Compound & Space group & System & Theory & Remark & Result \\
\hline
HfZrP2I2 & - & sheet & PBEsol & - & ionization energy 5.53 eV \\
tetragonal InGa2AlAs4 & P-4m2, no. 115 & neutral vacancy on the As sublattice (next to 2 Ga and 2 In), periodic cell with 64 atoms & LDA & doubtful & total spin moment per cell 0.497 Bohr magnetons; largest local spin magnetic moment μ_spin 0.088 Bohr magnetons \\
trigonal WMoS2Te2 & P3m1, no. 156 & Te-site As (next to 3 W), 1/8 substitution & MACE-MPA-0+D3(BJ) (machine-learned potential) & - & ΔE_sub -0.23 eV \\
monoclinic Cd4Zn2Se3Te3 & Cm, no. 8 & Cd-site Al (site 4 of 4), with 12.5% aluminum & LDA & - & calculated widest gap in the density of states around E_F 0.461 eV; calculated energy separation between the highest filled and lowest empty states 0.000 eV \\
orthorhombic CoMnCTe & Pmn21, no. 31 & - & PBEsol & - & cell parameter a 2.944 Å; unit cell dimension b 6.787 Å; length of lattice vector c 5.445 Å \\
cubic CeO2 & - & Ce-site La, 1/8 substitution & PBE & doubtful & total spin moment per cell 0.332 Bohr magnetons; largest local spin magnetic moment μ_spin 0.021 Bohr magnetons \\
monoclinic In4TeSe2S & Pm, no. 6 & freestanding sheet, 2 ML & LDA & doubtful & electron affinity (EA) 5.01 eV \\
monoclinic Co3Ni2Si10 & C2/m, no. 12 & - & r2SCAN & - & D(E) averaged from about 0.4 eV below to about 0.4 eV above E_F 0.204 states/eV per atom \\
trigonal Mg2H2O3 & P-3m1, no. 164 & freestanding sheet, 1-layer & LDA & - & ionization energy 3.86 eV \\
(010)-oriented monoclinic PbSiGe2 surface & Cm, no. 8 & 10.5 Å thick & PBE & - & electron affinity (EA) 4.51 eV \\
(001)-oriented tetragonal NaTmO2 surface & I41/amd, no. 141 & 5.1 Å thick & SevenNet-0 (machine-learned potential) & - & surface energy γ 0.81 J m-2 \\
Pd4Co2Si3 & Amm2 & (010) surface, 20.6 Å film & PBEsol & - & surface energy γ 2.24 J m-2 \\
(100)-oriented monoclinic Sc5AlN6 surface & C2/m, no. 12 & 13.2 Å thick & PBEsol & - & electron affinity (EA) 3.34 eV \\
monoclinic ScInSi2O7 & C2, no. 5 & In-site Sn, 1/4 substitution & PBEsol & - & calculated widest gap in the density of states around E_F 2.238 eV; calculated energy separation between the highest filled and lowest empty states 0.090 eV \\
monoclinic Zn2Al5 & C2/m, no. 12 & Zn-site Ni, 1/10 substitution & PET-OMat-S (machine-learned potential) & - & ΔE_sub -0.75 eV \\
CoPt & - & thin (001)-oriented layer, approximately 9 Å in thickness, {10-10}-oriented with respect to the parent hexagonal axes & PBE & - & electron work function 5.27 eV \\
orthorhombic TiGeSi & Fdd2, no. 43 & - & LDA & - & average volume per atom 14.3 Å^3/atom \\
cubic Li8Cd4SnPd3 & Pm-3m, no. 221 & - & LAK & doubtful: it includes the strain energy of another functional's geometry & E_f -0.28 eV per atom \\
trigonal Mo2SSe3 & P3m1, no. 156 & Se-site Sb (site 2 of 3), 1/12 substitution & rev-vdW-DF2 & - & cell parameter a 3.290 Å; length of lattice vector c 12.77 Å; average bond length at the dopant site (3 nearest neighbors) 2.765 Å; relative change in mean atomic volume 0.805 % \\
Mg2CdO3 & Immm & (010) surface, 6.7 Å film & PBE & - & ionization energy 5.05 eV \\
MgAl2O4 spinel & Fd-3m, no. 227 & neutral vacancy on the O sublattice, 28-atom host supercell, chemical potentials taken from the elemental phases & MACE-MPA-0 (machine-learned potential) & - & ΔE_f 8.05 eV \\
monoclinic PtNiGeSi & P21/m, no. 11 & - & r2SCAN & - & E_f -0.48 eV per atom \\
(010)-oriented orthorhombic Ni2SiGe surface & Pmc21, no. 26 & 11.5 Å thick & PBE & - & electron work function 4.33 eV \\
(10-10)-oriented hexagonal MgS surface & P63mc, no. 186 & 3.4 Å thick & LDA & - & electron affinity (EA) 2.91 eV \\